hexagonal Ti6VSb2 [P-62m]; r2SCAN; 5p-projected electron count per Sb site in the occupied bands: 3.8; occupied Sb 5p band centre relative to E_F: -3.86 eV
hexagonal Li3Ta7O19 [P6_3/m]; r2SCAN; 5d-projected electron count per Ta site in the occupied bands: 2.3; VBM-referenced center of mass of the occupied Ta 5d partial DOS: -3.85 eV; 2p-projected electron count per O site in the occupied bands: 4.9; VBM-referenced center of mass of the occupied O 2p partial DOS: -2.45 eV
tetragonal BaPdPtGa2 [P4/nmm]; r2SCAN; 5p-projected electron count per Ba site in the occupied bands: 5.9; occupied Ba 5p band centre relative to E_F: -13.32 eV; 4d-projected electron count per Pd site in the occupied bands: 9.4; occupied Pd 4d band centre relative to E_F: -3.22 eV; 5d-projected electron count per Pt site in the occupied bands: 9.1; occupied Pt 5d band centre relative to E_F: -3.31 eV
CaBe2Ge2-type YIr2Si2; r2SCAN; 4d-projected electron count per Y site in the occupied bands: 2.1; occupied Y 4d band centre relative to E_F: -2.98 eV; 5d-projected electron count per Ir site in the occupied bands: 8.1; occupied Ir 5d band centre relative to E_F: -3.51 eV; 3p-projected electron count per Si site in the occupied bands: 2.8; occupied Si 3p band centre relative to E_F: -4.34 eV
orthorhombic C4H6N4O2 [Cmcm]; r2SCAN+rVV10; 2p-projected electron count per N site in the occupied bands: 3.9; VBM-referenced center of mass of the occupied N 2p partial DOS: -5.07 eV
trigonal CsCaAsI6 [P312]; r2SCAN+rVV10; 5p-projected electron count per Cs site in the occupied bands: 6.0; VBM-referenced center of mass of the occupied Cs 5p partial DOS: -7.25 eV; 4s-projected electron count per As site in the occupied bands: 2.0; VBM-referenced center of mass of the occupied As 4s partial DOS: -9.68 eV; 4p-projected electron count per As site in the occupied bands: 2.6; 5p-projected electron count per I site in the occupied bands: 5.4
orthorhombic YbAl2Se4 [Cccm]; r2SCAN; 5d-projected electron count per Yb site in the occupied bands: 1.3; 4f-projected electron count per Yb site in the occupied bands: 13.9; VBM-referenced center of mass of the occupied Yb 4f partial DOS: -0.04 eV; 3p-projected electron count per Al site in the occupied bands: 1.6; 4p-projected electron count per Se site in the occupied bands: 4.6; VBM-referenced center of mass of the occupied Se 4p partial DOS: -4.52 eV
orthorhombic VCrFe2 [Cmm2]; r2SCAN; 3d-projected electron count per V site in the occupied bands: 4.0; occupied V 3d band centre relative to E_F: -1.83 eV; 3d-projected electron count per Cr site in the occupied bands: 5.2; occupied Cr 3d band centre relative to E_F: -2.10 eV; 3d-projected electron count per Fe site in the occupied bands: 6.8; occupied Fe 3d band centre relative to E_F: -2.48 eV
tetragonal MgP2 [P4_32_12]; r2SCAN; 3p-projected electron count per P site in the occupied bands: 3.9; VBM-referenced center of mass of the occupied P 3p partial DOS: -2.85 eV
CoRh2GeO6 [R3]; r2SCAN+U; 3d-projected electron count per Co site in the occupied bands: 7.2; VBM-referenced center of mass of the occupied Co 3d partial DOS: -3.05 eV; 4d-projected electron count per Rh site in the occupied bands: 7.3; VBM-referenced center of mass of the occupied Rh 4d partial DOS: -2.19 eV; 4s-projected electron count per Ge site in the occupied bands: 0.7; VBM-referenced center of mass of the occupied Ge 4s partial DOS: -8.28 eV
monoclinic AgCuSnTe3 [P2_1/m]; r2SCAN+rVV10; 4d-projected electron count per Ag site in the occupied bands: 9.8; occupied Ag 4d band centre relative to E_F: -4.59 eV; 3d-projected electron count per Cu site in the occupied bands: 9.7; occupied Cu 3d band centre relative to E_F: -2.95 eV; 5s-projected electron count per Sn site in the occupied bands: 1.7; occupied Sn 5s band centre relative to E_F: -6.49 eV
C5H6O7U [P21]; r2SCAN+rVV10; 6d-projected electron count per U site in the occupied bands: 1.7; VBM-referenced center of mass of the occupied U 6d partial DOS: -3.31 eV; 5f-projected electron count per U site in the occupied bands: 2.6; VBM-referenced center of mass of the occupied U 5f partial DOS: -1.37 eV; 1s-projected electron count per H site in the occupied bands: 0.7; VBM-referenced center of mass of the occupied H 1s partial DOS: -4.56 eV
hexagonal Hf3Ti3CoTe2 [P-62m]; r2SCAN; 5s-projected electron count per Te site in the occupied bands: 1.5; occupied Te 5s band centre relative to E_F: -13.62 eV; 5p-projected electron count per Te site in the occupied bands: 4.2; occupied Te 5p band centre relative to E_F: -5.53 eV
monoclinic La2Co2Si [C2/c]; r2SCAN; 5d-projected electron count per La site in the occupied bands: 2.4; occupied La 5d band centre relative to E_F: -2.17 eV; 4f-projected electron count per La site in the occupied bands: 0.2; occupied La 4f band centre relative to E_F: -1.42 eV; 3d-projected electron count per Co site in the occupied bands: 8.0; occupied Co 3d band centre relative to E_F: -1.50 eV
C12H13N3O6 [P21]; r2SCAN+rVV10; 2p-projected electron count per C site in the occupied bands: 2.7; VBM-referenced center of mass of the occupied C 2p partial DOS: -5.05 eV; 1s-projected electron count per H site in the occupied bands: 0.6; VBM-referenced center of mass of the occupied H 1s partial DOS: -5.70 eV; 2p-projected electron count per O site in the occupied bands: 4.6; VBM-referenced center of mass of the occupied O 2p partial DOS: -3.62 eV
orthorhombic La3Sb2O [Pnma]; r2SCAN+rVV10; 5d-projected electron count per La site in the occupied bands: 1.8; occupied La 5d band centre relative to E_F: -2.96 eV; 4f-projected electron count per La site in the occupied bands: 0.2; occupied La 4f band centre relative to E_F: -2.68 eV; 5s-projected electron count per Sb site in the occupied bands: 1.5; occupied Sb 5s band centre relative to E_F: -9.22 eV
tetragonal LaTaS4 [I4_1/amd]; r2SCAN+rVV10; 5d-projected electron count per La site in the occupied bands: 1.7; 4f-projected electron count per La site in the occupied bands: 0.2; VBM-referenced center of mass of the occupied La 4f partial DOS: -1.51 eV; 5d-projected electron count per Ta site in the occupied bands: 3.6; 3p-projected electron count per S site in the occupied bands: 4.6; VBM-referenced center of mass of the occupied S 3p partial DOS: -1.95 eV
La4ZnIn2 [R-3m]; r2SCAN; 5s-projected electron count per In site in the occupied bands: 1.2; occupied In 5s band centre relative to E_F: -5.28 eV; 5p-projected electron count per In site in the occupied bands: 2.3; occupied In 5p band centre relative to E_F: -1.16 eV
triclinic C20H14N2 [P-1]; r2SCAN+rVV10; 2p-projected electron count per C site in the occupied bands: 2.8; VBM-referenced center of mass of the occupied C 2p partial DOS: -4.42 eV; 1s-projected electron count per H site in the occupied bands: 0.7; VBM-referenced center of mass of the occupied H 1s partial DOS: -5.98 eV; 2p-projected electron count per N site in the occupied bands: 3.6; VBM-referenced center of mass of the occupied N 2p partial DOS: -3.37 eV
monoclinic Ba2Rh2Ga3 [C2/m]; r2SCAN; 5p-projected electron count per Ba site in the occupied bands: 5.9; occupied Ba 5p band centre relative to E_F: -13.92 eV; 4d-projected electron count per Rh site in the occupied bands: 8.6; occupied Rh 4d band centre relative to E_F: -2.29 eV; 4s-projected electron count per Ga site in the occupied bands: 1.3; occupied Ga 4s band centre relative to E_F: -6.46 eV
monoclinic Tl3YSb2S6 [C2/m]; r2SCAN+rVV10; 5p-projected electron count per Sb site in the occupied bands: 2.2; 3p-projected electron count per S site in the occupied bands: 4.7; VBM-referenced center of mass of the occupied S 3p partial DOS: -2.59 eV
tetragonal K3PdH5 [P4/mbm]; r2SCAN; 3p-projected electron count per K site in the occupied bands: 6.0; VBM-referenced center of mass of the occupied K 3p partial DOS: -13.00 eV; 4d-projected electron count per Pd site in the occupied bands: 9.3; VBM-referenced center of mass of the occupied Pd 4d partial DOS: -1.54 eV; 1s-projected electron count per H site in the occupied bands: 1.4; VBM-referenced center of mass of the occupied H 1s partial DOS: -1.73 eV
orthorhombic Fr2Cu2TiTe4 [C222]; r2SCAN+rVV10; 3d-projected electron count per Cu site in the occupied bands: 9.8; VBM-referenced center of mass of the occupied Cu 3d partial DOS: -2.07 eV; 3d-projected electron count per Ti site in the occupied bands: 2.9; VBM-referenced center of mass of the occupied Ti 3d partial DOS: -1.73 eV; 5s-projected electron count per Te site in the occupied bands: 1.8; VBM-referenced center of mass of the occupied Te 5s partial DOS: -10.86 eV
monoclinic Y2NBr3 [C2/m]; r2SCAN+rVV10; 4d-projected electron count per Y site in the occupied bands: 1.6; VBM-referenced center of mass of the occupied Y 4d partial DOS: -2.30 eV; 2p-projected electron count per N site in the occupied bands: 4.1; VBM-referenced center of mass of the occupied N 2p partial DOS: -0.99 eV; 4p-projected electron count per Br site in the occupied bands: 5.4; VBM-referenced center of mass of the occupied Br 4p partial DOS: -2.58 eV